Computed values

[DFT-PBEsol] Co3PdTe8 in No. 12, uniaxial strain ε = +1.6% along [010]: average volume per atom = 22.3 Å^3/atom
[DFT-r2SCAN] AsAuCa in No. 187, uniaxial strain ε = -1.2% along [1-100]: average volume per atom = 22.7 Å^3/atom
[TASK] YScO3 in Pnma: calculated bandgap energy = 5.76 eV; vs experiment: YScO3 (amorphous): band gap 6.0 eV (film)
[DFT-PBEsol] BaFeP2Pd in No. 22, constrained to the BaFeNiP2 lattice: mean distance to the closest neighbouring atom = 2.466 Å, average of the 4 shortest interatomic distances from the Pd site = 2.280 Å
[DFT-HSE06] Al2B3Ga2Sb7 in No. 160: calculated bandgap energy = 0.22 eV
[DFT-r2SCAN] YPd5Al4 in P4/mmm, on the lattice of ScPd5Al4: mean distance to the closest neighbouring atom = 2.636 Å, average of the 14 shortest interatomic distances from the Y site = 3.094 Å
[DFT-r2SCAN] Ba3GeO in Pm-3m, on the lattice of Ba3SiO: mean distance to the closest neighbouring atom = 2.903 Å, average of the 12 shortest interatomic distances from the Ge site = 3.791 Å
[DFT-r2SCAN] Ni6PdSn4 in No. 156: average volume per atom = 15.0 Å^3/atom